When a neutral vacant Cd site (VCd) (site 2 of 4) in Cd4S3Te in Pm (32-site supercell) is calculated with TM (remark: doubtful), the net magnetic moment of the simulation cell (spin only) is 0.285 μ_B and the maximum site-projected spin moment is 0.038 μ_B.
We ran r²SCAN on Cs2ScCoBr6 in P-3m1 and found that its maximum site-projected spin moment is 1.965 μ_B.
We ran MACE-MPA-0 (machine-learned potential) on Sc3Ru2Co in P4/mmm and found that its minimum optical phonon frequency ω_min at the Γ point (imaginary modes negative) is 86.74 cm-1.
We ran r²SCAN on EuAgSeF in P4/nmm and found that its density of states N(E) averaged over approximately EF ± 0.2 eV is 2.035 states/eV per atom, its spin polarisation in the vicinity of the Fermi level is 99.12 % and its maximum site-projected spin moment is 6.539 μ_B.
We ran PET-OMat-S (machine-learned potential) on a neutral Zr-on-Ni antisite (site 3 of 4) in Zr2TiNi9 in P4/mmm (48-atom cell, from the pure elements) and found that its formation enthalpy is 2.3 eV.
We ran HSE06 on a neutral Mg-on-Ca antisite (MgCa) (4-fold site) in Ca4MgAg in P4/mmm (24-atom cell, μi = μi(pure element)) (remark: doubtful: it includes the strain energy of another functional's geometry) and found that its formation enthalpy is 0.1 eV.
We ran PBEsol on Cd incorporated on the In sublattice (CdIn) in Au3In3Sb in R-3 (on 1 of 12 sublattice sites) and found that its a-axis length is 8.303 Å, its unit-cell edge length c is 16.73 Å, its average distance from the impurity site to the 5 nearest atoms is 2.879 Å and its per-atom volume change ΔV/V0 is -0.591 %.
When Y6GaSb2 in P-62m is calculated with PET-OMat-S (machine-learned potential), the Hill-averaged shear modulus GH is 31.49 GPa, the aggregate Young's modulus Y (VRH) is 80.22 GPa, the elastic stiffness c11 is 96.12 GPa, the elastic stiffness c12 is 44.45 GPa, the elastic stiffness c13 is 41.52 GPa and the elastic stiffness c33 is 85.56 GPa.
When Sn incorporated on the P sublattice (SnP) (next to 1 Al and 3 Ga) in Ga7AlN6P2 in P3m1 (on 1 of 8 sublattice sites) is calculated with r²SCAN, the density of states N(E) averaged over approximately EF ± 0.4 eV is 0.070 states/eV per atom.
When Re substituting for Zn in ilmenite-type ZnSnO3 in R-3 (1 in 8) is calculated with PBEsol, the substitution energy E_sub is 3.4 eV.
When a neutral vacant Ba site (VBa) in Ba6ZrS8 in Fm-3m (30-site supercell) is calculated with MS1, the net magnetic moment of the simulation cell (spin only) is 1.999 μ_B and the maximum site-projected spin moment is 0.246 μ_B.
We ran r²SCAN on As incorporated on the Se sublattice (AsSe) (site 4 of 7) in α-K2Bi8Se13 (on 1 of 26 sublattice sites) and found that its a-axis length is 4.185 Å, its b is 12.22 Å, its unit-cell edge length c is 13.89 Å, its average distance from the impurity site to the 3 nearest atoms is 2.841 Å and its per-atom volume change ΔV/V0 is -0.717 %.